DFT results

Y2CoSn6 [Cmmm] by r²SCAN -> wavelength (dip in reflectance) 430 nm, reflectance (dip in reflectance) 50 %
SrCuZnAl [R3m, #160] by r²SCAN -> wavelength (dip in reflectance) 400 nm, reflectance (dip in reflectance) 35 %
Mg2NbIr5B2 [P4/mbm, #127] by r²SCAN -> wavelength (dip in reflectance) 520 nm, reflectance (dip in reflectance) 47 %
CaZn2Sn2 [C2/m, #12] by r²SCAN -> wavelength (dip in reflectance) 550 nm, reflectance (dip in reflectance) 58 %
Hf2MoZn [P4/mmm, #123] by r²SCAN -> wavelength (dip in reflectance) 510 nm, reflectance (dip in reflectance) 44 %
Ag12GaSn3 [P4/mmm] by r²SCAN -> wavelength (dip in reflectance) 480 nm, reflectance (dip in reflectance) 55 %
SrCo2Ga2B [P4/mmm] by r²SCAN -> wavelength (dip in reflectance) 610 nm, reflectance (dip in reflectance) 38 %
Mg2Pd4SnSb [R-3m] by r²SCAN -> wavelength (dip in reflectance) 610 nm, reflectance (dip in reflectance) 22 %
Sc3Ni2Zn3 [P-62m, #189] by r²SCAN -> wavelength (dip in reflectance) 420 nm, reflectance (dip in reflectance) 51 %
ZrNb4S8 [P63/mmc] by r²SCAN -> wavelength (dip in reflectance) 450 nm, reflectance (dip in reflectance) 35 %
Ti3PS3 [I4132, #214] by r²SCAN -> wavelength (dip in reflectance) 430 nm, reflectance (dip in reflectance) 28 %
NiAg2Zn3 [Cmmm, #65] by r²SCAN -> wavelength (dip in reflectance) 530 nm, reflectance (dip in reflectance) 49 %
NdOs4P12 [Im-3, #204] by r²SCAN -> wavelength (dip in reflectance) 520 nm, reflectance (dip in reflectance) 40 %
Ti4CN3 [R-3m] by r²SCAN -> wavelength (dip in reflectance) 540 nm, reflectance (dip in reflectance) 26 %
Ca2In6Sn [P-3m1, #164] by r²SCAN -> wavelength (dip in reflectance) 520 nm, reflectance (dip in reflectance) 67 %
Sc6RhAg5 [Cmmm, #65] by r²SCAN -> wavelength (dip in reflectance) 510 nm, reflectance (dip in reflectance) 29 %